DFT results

Compound	Space group	Functional	Remark	E$_f$ [eV per atom]
Pd$_2$Pt$_6$Zr	Imm2, No. 44	r2SCAN+SOC	doubtful: it includes the strain energy of another functional's geometry	-0.5
Cu$_4$Hf$_2$Se$_5$S	Pm, No. 6	r²SCAN	doubtful: it includes the strain energy of another functional's geometry	-0.9